Calculations on ordered Zn0.75Cd0.25S0.75Se0.25 (space group Cm) with optB88-vdW yield a me* of 0.13 m₀.